Calculations on Mn (No. 229) with GGA-PBE (remark: doubtful: it includes the strain energy of another functional's geometry) yield a total energy with respect to the P4132 structure of 101.1 meV/atom.